DFT results

Formula  Case  Theory  Remark  Result
4H-SiC  Se dopant on a C site, C_h site, net magnetic moment 0 μB when the charge is +2 and 1 μB when it is +1  r2SCAN meta-GGA  this method missed its lab check  (+2/+1) thermodynamic transition level above the valence band edge 2.01 eV; (+2/+1) thermodynamic transition level below the conduction band edge 0.60 eV
SiBr4 in the solid state  molecular crystal, space group Pa-3, 8 formula units per primitive cell  rev-vdW-DF2  this method missed its lab check on differences between like compounds  ZPE(gas) − ZPE(crystal) -1.2 kJ mol⁻¹
decomposition of surface-bound H2O to surface-bound OH and hydrogen adatom on Cu(111)  -  RPBE//rev-vdW-DF2  -  reaction barrier measured from the adsorbed reactant 1.45 eV; transition-state energy relative to the gas-phase reactant 1.49 eV
a-InGaZnO4 cooled at a rate of 3 × 10¹² K/s  96 O atoms, quenched, defect-free, sample ID 5  r2SCAN meta-GGA  not checked against measurements; a learned potential made the glass  average initial-state O 1s binding energy shift of the 3 atoms bonded to 1 In and 3 Zn, relative to the average over all O atoms -0.09 eV